{"formula": "ordered Ge0.5Sn0.5I2", "case": "ultrathin sheet, both in-plane lattice constants changed by +1.5%", "xc": "HSE06+D3(BJ)", "theoretical minimum direct band gap [eV]": 3.025}